Crystal; Space group; Functional; Lowest zone-centre optic mode frequency (negative when imaginary) [cm⁻¹]
C6 Mo1 Si5; P3m1; PBEsol; 88.48
LiIrBi2O6; R3; PET-OMat-S (machine-learned potential); 91.55